| formula | space group | case | method | V/N [Å³/atom] |
|---|---|---|---|---|
| ordered Sn0.25Ge0.5Si0.25O2 | C2/m, #12 | +1% biaxial strain parallel to (001) | GGA-PBEsol | 9.7 |